Computed values

CuTe2I in P21/c, (100) surface, ending in I over Cu by r²SCAN+rVV10 -> isotropic surface stress f (tensile positive) 0.5 N/m
Na-Au-Bi compound Na₂AuBi in Cmcm, no. 63, (310) face, Bi-terminated, with Na beneath by r²SCAN+rVV10 -> isotropic surface stress f (tensile positive) -0.1 N/m
Ca₄Pd₄Si₃ (calcium palladium silicide) in C2/c, no. 15, (001) face, Pd-terminated, with Si beneath by DFT (r2SCAN) -> isotropic surface stress f (tensile positive) 1.3 N/m
Y-Sc-Pt-Ga compound YScPt₂Ga₄ in Amm2, no. 38, (100) face, terminated by half a plane of YPt, with Ga beneath by DFT (r2SCAN) -> isotropic surface stress f (tensile positive) 1.2 N/m
Ba-Mg-Sn compound BaMg₄Sn₂ in P4₂/mnm, no. 136, (100) face, Sn-terminated, with Mg beneath by DFT (r2SCAN) -> isotropic surface stress f (tensile positive) -0.1 N/m
BaGe (barium monogermanide) in Cmcm, no. 63, (001) face, terminated by half a plane of BaGe, with BaGe beneath by DFT (r2SCAN) -> isotropic surface stress f (tensile positive) 0.6 N/m
Ba₂ZnN₂ (barium zinc nitride) in I4/mmm, no. 139, (001) face, Ba-terminated, with N beneath by DFT (r2SCAN) -> isotropic surface stress f (tensile positive) 1.1 N/m
K2TiF5 in Pnma, (001) surface, ending in K over 2 F, K and 2 F by r²SCAN+U -> isotropic surface stress f (tensile positive) 0.0 N/m
Cl1 O4 Tm1 W1(111) surface in P-1, no. 2, Tm-terminated, with O beneath by DFT (r2SCAN) (remark: 4f levels left out) -> isotropic surface stress f (tensile positive) -0.1 N/m
La-Ni-Bi compound La₂NiBi in Pnma, no. 62, (001) face, La-terminated, with Bi beneath by r²SCAN+rVV10 -> isotropic surface stress f (tensile positive) 0.7 N/m
CoInTiS₃ (cobalt indium titanium sulfide) in P2₁/m, no. 11, (001) face, S-terminated, with TiS beneath by DFT (r2SCAN) -> isotropic surface stress f (tensile positive) 0.7 N/m
pyrite-type zinc diselenide(210) surface, terminated by half a plane of Zn, with Se beneath by DFT (r2SCAN) -> isotropic surface stress f (tensile positive) 0.3 N/m